Simulation summary

| Formula | System | Theory | Remark | ¹¹⁵In quadrupole coupling C_Q (eQV_zz/h) [MHz] |
|---|---|---|---|---|
| InGaZnO4 (amorphous, quench rate = 270 K/ps) | In atom (bonded to 6 O; 3.64 Å from the defect) at interstitial H (charge -1; as H on metal; nearest metals In at 1.8 Å, In at 1.9 Å, In at 2.6 Å, Zn at 3.2 Å and In at 3.6 Å) | HSE06 on r²SCAN geometries | such values missed their lab check, which had only other elements; a learned potential made the glass; usually not the lowest form at this charge | -126 |